Simulation summary

Crystal & System & Method & Remark & Final-state energy relative to the isolated neutral dangling bond and gas-phase H2O [eV] \\
\hline
near-interface Ge dangling-bond defect backed by one Ge and two Si at SiO2 on relaxed Si0.25Ge0.75(001) & 0.9 Å into the Si0.25Ge0.75 from interface 1, total charge 0, reaction: Ge• + H2O → Ge-OH + H & r2SCAN & one path at one site in one model; the released atom ends up bonded, not free; the products have a lower arrangement; not checked against measurements & 0.32 \\